Computed values

With rSCAN, we obtain for AlGaIn3N6Sc (space group Cm, No. 8) (remark: doubtful: it includes the strain energy of another functional's geometry) an E_mix (ref. In3GaAl2N6 and In3GaSc2N6, both Cm) of 15.15 meV per atom.